Simulation summary

1. cubic Ta (No. 225): GGA-PBE (remark: doubtful: the cell is unstable against strain in DFT) C11 110.4 GPa, C12 228.8 GPa, C44 62.21 GPa
2. TiGe (P63mc), on the lattice of SnGe: GGA-PBE C11 39.79 GPa, C12 22.45 GPa, C13 22.83 GPa, C33 16.47 GPa, C44 10.83 GPa
3. Ag5FBr4 (I4/mmm): GFN1-xTB (tight binding) C11 66.79 GPa, C12 46.03 GPa, C13 38.09 GPa, C33 74.56 GPa, C44 -8.88 GPa
4. trigonal LaLuO3 (No. 156): GGA-PBE (remark: doubtful: the cell is unstable against strain in DFT) C11 205.4 GPa, C12 141.2 GPa, C13 77.24 GPa, C33 141.6 GPa, C44 62.25 GPa
5. Na2TaNbO6 (R-3): MACE-MPA-0+D3(BJ) (machine-learned potential) C11 264.3 GPa, C12 84.56 GPa, C13 87.12 GPa, C33 235.1 GPa, C44 -0.15 GPa
6. SnO2 (P3221): rev-vdW-DF2 C11 24.58 GPa, C12 19.33 GPa, C13 13.38 GPa, C33 46.87 GPa, C44 4.34 GPa
7. cubic GdIn (No. 221): PET-OMat-S (machine-learned potential) C11 45.80 GPa, C12 55.89 GPa, C44 43.46 GPa
8. RuIrSi4 (R-3m): MACE-MPA-0 (machine-learned potential) C11 214.8 GPa, C12 167.6 GPa, C13 154.4 GPa, C33 214.4 GPa, C44 6.98 GPa
9. tetragonal SrC2 (No. 139), cell parameters taken from BaC2: GGA-PBE C11 47.22 GPa, C12 -4.69 GPa, C13 9.21 GPa, C33 54.21 GPa, C44 -5.27 GPa
10. cubic Ta4Al3Ru (No. 229): GGA-PBE (remark: doubtful: the cell is unstable against strain in DFT) C11 105.7 GPa, C12 207.6 GPa, C44 40.59 GPa
11. hexagonal SrLa3As3S (No. 187): MACE-MPA-0 (machine-learned potential) (remark: doubtful: the cell is unstable against strain in DFT) C11 68.30 GPa, C12 75.24 GPa, C13 19.41 GPa, C33 98.31 GPa, C44 20.32 GPa
12. rhombohedral InBAsSb (No. 160): PET-MAD-S 1.6 (machine-learned potential) C11 135.3 GPa, C12 57.09 GPa, C13 7.31 GPa, C33 66.39 GPa, C44 -4.64 GPa
13. CsBr2Cl (P4/mmm): PET-MAD-S 1.6 (machine-learned potential) C11 15.85 GPa, C12 8.46 GPa, C13 1.87 GPa, C33 46.40 GPa, C44 -1.06 GPa
14. trigonal BiNbTe2 (No. 164): PET-OMAD-S (machine-learned potential) C11 91.11 GPa, C12 39.28 GPa, C13 20.07 GPa, C33 71.75 GPa, C44 -8.11 GPa
15. Sb2GaP3 (P-6m2): MACE-MPA-0 (machine-learned potential) C11 41.74 GPa, C12 59.03 GPa, C13 24.93 GPa, C33 64.96 GPa, C44 12.56 GPa
16. rhombohedral Zr3Ge3N8 (No. 146): PET-OMAD-S (machine-learned potential) C11 224.0 GPa, C12 68.57 GPa, C13 51.88 GPa, C33 11.54 GPa, C44 47.66 GPa
17. rhombohedral In4BAsSb4 (No. 166): PET-OMAD-S (machine-learned potential) C11 67.48 GPa, C12 56.09 GPa, C13 50.73 GPa, C33 72.89 GPa, C44 31.95 GPa
18. cubic TiNi2Ag (No. 225): GGA-PBEsol (remark: doubtful: the cell is unstable against strain in DFT) C11 160.8 GPa, C12 185.9 GPa, C44 74.55 GPa
19. tetragonal CoNiP2 (No. 123): MACE-MPA-0 (machine-learned potential) C11 162.3 GPa, C12 142.7 GPa, C13 136.0 GPa, C33 178.3 GPa, C44 -365.1 GPa
20. trigonal Ba2TiNbSe6 (No. 164): SevenNet-0 (machine-learned potential) C11 45.69 GPa, C12 26.05 GPa, C13 20.94 GPa, C33 61.93 GPa, C44 -1.75 GPa
21. tetragonal SrAl2TiO6 (No. 123): rigid-ion Morse (force field) C11 207.1 GPa, C12 224.1 GPa, C13 131.5 GPa, C33 314.7 GPa, C44 36.09 GPa
22. Li2IrFeO4 (R-3m): MACE-MPA-0 (machine-learned potential) C11 143.5 GPa, C12 83.11 GPa, C13 57.88 GPa, C33 148.2 GPa, C44 -8.09 GPa
23. cubic Cu2SnO4 (No. 227): GGA-PBE (remark: doubtful: the cell is unstable against strain in DFT) C11 126.2 GPa, C12 161.4 GPa, C44 55.24 GPa
24. CsCl-type TiAu: MACE-MPA-0 (machine-learned potential) C11 123.0 GPa, C12 124.0 GPa, C44 70.73 GPa
25. tetragonal CdSbScS4 (No. 82): PET-OMAD-S (machine-learned potential) C11 18.77 GPa, C12 24.15 GPa, C13 16.48 GPa, C33 31.33 GPa, C44 -729.4 GPa
26. rhombohedral ScBN2 (No. 160): PET-MAD-S 1.6 (machine-learned potential) C11 -2666 GPa, C12 2974 GPa, C13 129.6 GPa, C33 522.4 GPa, C44 -807.7 GPa
27. In (Im-3m): SevenNet-l3i5 (machine-learned potential) C11 28.73 GPa, C12 35.01 GPa, C44 -0.59 GPa
28. MnGa2SiO6 (P-6m2): PET-OMat-S (machine-learned potential) C11 190.8 GPa, C12 242.6 GPa, C13 46.87 GPa, C33 119.6 GPa, C44 39.57 GPa
29. AuCuFe2As2 (P-4m2): PET-OMat-S (machine-learned potential) C11 12.18 GPa, C12 229.0 GPa, C13 88.77 GPa, C33 176.3 GPa, C44 20.57 GPa
30. Fe2CoPd (R3m): PET-OMat-S (machine-learned potential) C11 221.9 GPa, C12 132.8 GPa, C13 129.3 GPa, C33 267.1 GPa, C44 -82.99 GPa
31. ZrTlAlAs2 (P-4m2): PET-OMat-S (machine-learned potential) C11 42.51 GPa, C12 32.45 GPa, C13 18.25 GPa, C33 43.01 GPa, C44 -0.79 GPa
32. antifluorite Mg2Ge (No. 225), cell parameters taken from Mg2Si: GGA-PBE C11 116.4 GPa, C12 26.04 GPa, C44 -0.75 GPa [lab value: unstrained Mg2Ge (Fm-3m): C11 = 117.9 GPa, C12 = 23 GPa, C44 = 47 GPa (single crystal, 298 K, adiabatic)]